| Compound | Case | Theory | Remark | Result |
|---|---|---|---|---|
| H₂S/α-cristobalite SiO₂(101) with 4.9 Si–CH₃ nm⁻² | molecular adsorption, coverage 0.61 nm⁻² | r2SCAN+rVV10 | not checked against measurements | E_ads (negative for stable adsorption) -0.23 eV |
| Pt(MeCp)Me3 adsorbed on amorphous Al2O3 with 7.2 F per nm² | coverage 0.90 per nm², intact | r2SCAN+rVV10 | not checked against measurements; one small patch, and a learned potential made the glass; the surface is metastable, as it has a lower form | E_ads (negative for stable adsorption) -1.16 eV |
| SiI₄ on 1 ML H-capped Si(111) (one H atop each top Si) | molecular adsorption, coverage 0.87 nm⁻² | rev-vdW-DF2//r2SCAN+rVV10 | not checked against measurements | E_ads (negative for stable adsorption) -0.43 eV |
| HNEt2 adsorbed on Ru(0001), with a full layer of H in fcc hollows | molecular adsorption, coverage 0.99 nm⁻² | vdW-DF2 | not checked against measurements | E_ads (negative for stable adsorption) -0.44 eV |
| CH3 adsorbed on fluorinated monoclinic HfO2(-111), with 18.3 F per nm² | coverage 0.76 per nm², intact | ωB97M-V//r2SCAN+rVV10 | not checked against measurements; the surface is metastable, as it has a lower form | E_ads (negative for stable adsorption) -0.33 eV |
| C₂H₂ adsorbed on bare TiSi₂(001), Strukturbericht type C54 | molecular adsorption, coverage 0.64 nm⁻² | optB88-vdW | not checked against measurements; the thin slab distorts; the surface is metastable, as it has a lower form | E_ads (negative for stable adsorption) -2.98 eV |
| Hf(NEtMe)4 adsorbed on β-Si3N4(0001) with 6.0 NH2 and 6.0 NH per nm² | molecular adsorption, coverage 0.67 nm⁻² | HSE06-D3//r2SCAN+rVV10 | not checked against measurements | E_ads (negative for stable adsorption) -0.95 eV |
| Hf(MeCp)2Me(OMe) adsorbed on bare W(110) | molecular adsorption, coverage 0.67 nm⁻² | rev-vdW-DF2 | the same calculation in r2SCAN+rVV10 missed its lab check; partly dissociated, with a bond stretched by over 18%; at best metastable, as a reacted form is lower in r2SCAN+rVV10 | E_ads (negative for stable adsorption) -2.04 eV |
| Mo(110) with adsorbed (CH₃)₂NNH₂ | - | optB88-vdW//rev-vdW-DF2 | the same calculation in rev-vdW-DF2 missed its lab check | adsorption energy (negative values indicate binding) -1.80 eV; formation energy taking CH₄(g), NH₃(g) and H₂(g) as reference states 1.57 eV |